ordered W0.25Mo0.75S2 (P-6m2, #187) by PET-OMAD-S+D3(BJ) (machine-learned potential) -> formation energy -1.1 eV per atom
K2SBr6 (Fm-3m, #225) by GGA-PBEsol -> formation energy -1.0 eV per atom
Ta2MoGa (P4/mmm, #123) by GGA-PBEsol -> formation energy -0.2 eV per atom
Lu2PbI2 (R-3m, #166) by r²SCAN+rVV10 -> formation energy -1.3 eV per atom
AuAlS2 (R-3m, #166) by GGA-PBEsol -> formation energy -0.7 eV per atom
ZrAuBr6 (P-1, #2) by HSE06+D3(BJ) -> formation energy -1.1 eV per atom
Cs2SiH6 (Fm-3m, #225) by LDA -> formation energy -0.4 eV per atom
Sc6Co3NiZn2 (I4mm, #107) by N12 -> formation energy -0.4 eV per atom
XA-type Ti2CoAl by SevenNet-l3i5 (machine-learned potential) -> formation energy -0.3 eV per atom
Cu2CrS4 (I-42m, #121) by r²SCAN+rVV10 -> formation energy -0.5 eV per atom
Sr2InO3Cl (P4/nmm, #129) by GGA-PBEsol -> formation energy -2.4 eV per atom
ordered Mg0.125Cd0.5Hg0.375Te (P3m1, #156) by LDA (remark: doubtful: it includes the strain energy of another functional's geometry) -> formation energy -0.3 eV per atom